DFT results

With HSE06, we obtain for BaCaZnBiAs (Cmc2₁) (remark: doubtful: it includes the strain energy of another functional's geometry) a mixing energy relative to BaCaZnBi₂ and BaCaZnAs₂ in the Cmc21 structure of 23.1 meV per atom.